{"compound": "pristine Mo(110) compared to a-SiO2 with a surface OH density of 4.1 per nm²", "system": "initial uptake of tetrakis(dimethylamido)molybdenum after the inhibitor (dimethylamino)trimethylsilane (100 Pa; a full layer wherever it stays), gas-phase precursor at a pressure of 10 Pa", "method": "transition-state theory on r2SCAN+rVV10 (no better than guessing on published processes)", "remark": "this method missed its lab check on sticking probabilities; first steps on ideal surfaces, not a film's selectivity; one patch of a glass that a learned potential made; the slab has a lower form; this approach missed its lab check on selectivity; uptake on Mo(110) may be too high; uptake on SiO2 is rough", "log10 of the relative uptake rate on Mo(110) versus SiO2 at 150 °C": 16.1, "log10 of the relative uptake rate on Mo(110) versus SiO2 at 250 °C": 13.0}